First-principles data

With r²SCAN, we obtain for La$_{3}$Ge$_{2}$ (space group P4/mbm, no. 127) a nearest-neighbour spacing d(Ge–Ge) of 2.65 Å and a first-neighbor distance r(La–Ge) of 3.23 Å.
With r²SCAN, we obtain for Co$_{2}$IrSi (space group F$\bar{4}$3m, no. 216) a nearest-neighbour spacing d(Co–Co) of 2.49 Å, a first-neighbor distance r(Co–Ir) of 2.49 Å and a first-neighbor distance r(Co–Si) of 2.49 Å.
Calculations on NiTeO$_{4}$ (space group Imma, no. 74) with r2SCAN+U+rVV10 yield a first-neighbor distance r(Te–O) of 1.88 Å and a first-neighbor distance r(Ni–O) of 1.99 Å.
With r²SCAN, we obtain for SrCuN (space group Pnma, no. 62) a first-neighbor distance r(Cu–N) of 1.84 Å and a first-neighbor distance r(Sr–N) of 2.62 Å.
Calculations on Ta6RhPt5 (space group Immm) with r²SCAN yield a nearest-neighbour spacing d(Pt–Pt) of 2.80 Å, a nearest-neighbour spacing d(Ta–Ta) of 2.80 Å and a first-neighbor distance r(Rh–Pt) of 2.81 Å.
Calculations on Ca$_{2}$Te$_{3}$O$_{8}$ (space group P$\bar{1}$, no. 2) with r²SCAN yield a first-neighbor distance r(Te–O) of 1.86 Å and a first-neighbor distance r(Ca–O) of 2.30 Å.
Calculations on MnSbO$_{2}$(PO$_{4}$) (space group Pbcn, no. 60) with r2SCAN+U yield a first-neighbor distance r(P–O) of 1.52 Å, a first-neighbor distance r(Sb–O) of 1.95 Å and a first-neighbor distance r(Mn–O) of 2.14 Å.
Calculations on Ag2Te2Se (space group P-1) with r2SCAN+rVV10 yield a first-neighbor distance r(Te–Se) of 2.62 Å, a first-neighbor distance r(Ag–Se) of 2.68 Å and a first-neighbor distance r(Ag–Te) of 2.70 Å.
Calculations on Ba$_{6}$NiPd (space group P$\bar{3}$1c, no. 163) with r²SCAN yield a first-neighbor distance r(Ba–Ni) of 3.14 Å and a first-neighbor distance r(Ba–Pd) of 3.20 Å.
With r²SCAN, we obtain for NbW$_{2}$Mo (space group Immm, no. 71) a first-neighbor distance r(W–Mo) of 2.75 Å and a first-neighbor distance r(Nb–Mo) of 2.76 Å.
With r²SCAN, we obtain for CrGa$_{2}$ (space group P4/mmm, no. 123) a first-neighbor distance r(Cr–Ga) of 2.57 Å.
With r2SCAN+U, we obtain for Cu2MnPaO6 (space group P1) a first-neighbor distance r(Mn–O) of 1.89 Å, a first-neighbor distance r(Cu–O) of 1.92 Å and a first-neighbor distance r(Pa–O) of 2.11 Å.
With r²SCAN, we obtain for NdCr$_{2}$B$_{6}$ (space group Immm, no. 71) a nearest-neighbour spacing d(B–B) of 1.76 Å, a first-neighbor distance r(Cr–B) of 2.14 Å and a first-neighbor distance r(Nd–B) of 2.85 Å.
With r2SCAN+rVV10, we obtain for Au$_{4}$Bi$_{3}$Sb (space group Pm$\bar{3}$m, no. 221) a first-neighbor distance r(Au–Bi) of 2.90 Å and a first-neighbor distance r(Au–Sb) of 2.90 Å.
Calculations on SrPd$_{2}$InSn (space group P2$_{1}$/m, no. 11) with r²SCAN yield a first-neighbor distance r(Pd–Sn) of 2.64 Å, a first-neighbor distance r(Pd–In) of 2.74 Å and a first-neighbor distance r(Sr–Pd) of 3.29 Å.
With r²SCAN, we obtain for Fe$_{2}$Bi$_{3}$ (space group R$\bar{3}$c, no. 167) a nearest-neighbour spacing d(Fe–Fe) of 2.48 Å and a first-neighbor distance r(Fe–Bi) of 2.75 Å.
Calculations on Sc$_{6}$CrRh$_{5}$ (space group Immm, no. 71) with r²SCAN yield a first-neighbor distance r(Sc–Rh) of 2.77 Å and a first-neighbor distance r(Sc–Cr) of 2.83 Å.
With r²SCAN, we obtain for Ni$_{3}$AgZn$_{4}$ (space group R$\bar{3}$m, no. 166) a first-neighbor distance r(Ni–Zn) of 2.42 Å and a first-neighbor distance r(Ag–Zn) of 2.58 Å.
Calculations on Cs$_{2}$Co$_{2}$Mo$_{3}$O$_{12}$ (space group P2$_{1}$2$_{1}$2$_{1}$, no. 19) with r2SCAN+U yield a first-neighbor distance r(Mo–O) of 1.76 Å, a first-neighbor distance r(Co–O) of 2.07 Å and a first-neighbor distance r(Cs–O) of 3.12 Å.
Calculations on C$_{24}$H$_{32}$FeN$_{8}$O$_{4}$ (space group P$\bar{1}$, no. 2) with r2SCAN+rVV10 yield a first-neighbor distance r(H–C) of 1.09 Å, a first-neighbor distance r(N–C) of 1.17 Å, a first-neighbor distance r(C–O) of 1.23 Å, a nearest-neighbour spacing d(C–C) of 1.38 Å and a first-neighbor distance r(N–Fe) of 2.06 Å.
With r2SCAN+rVV10, we obtain for NaAgUSe$_{3}$ (space group Cmcm, no. 63) a first-neighbor distance r(Ag–Se) of 2.57 Å, a first-neighbor distance r(U–Se) of 2.86 Å and a first-neighbor distance r(Na–Se) of 3.05 Å.
With r2SCAN+U, we obtain for CsNiRhF$_{6}$ (space group P312, no. 149) a first-neighbor distance r(Rh–F) of 1.99 Å, a first-neighbor distance r(Ni–F) of 2.02 Å and a first-neighbor distance r(Cs–F) of 2.95 Å.
With r²SCAN, we obtain for Nb$_{6}$FeCu (space group I4/mmm, no. 139) a first-neighbor distance r(Nb–Cu) of 2.75 Å, a first-neighbor distance r(Nb–Fe) of 2.75 Å and a nearest-neighbour spacing d(Nb–Nb) of 2.80 Å.
Calculations on Pd$_{6}$Cu$_{3}$Sn (space group P2$_{1}$/m, no. 11) with r²SCAN yield a first-neighbor distance r(Pd–Cu) of 2.51 Å, a nearest-neighbour spacing d(Pd–Pd) of 2.63 Å and a first-neighbor distance r(Pd–Sn) of 2.63 Å.